DFT results

| compound | symmetry | theory | atomic volume [Å^3/atom] |
|---|---|---|---|
| CsBaBr3 | Pnma | PET-OMat-S (machine-learned potential) | 43.5 |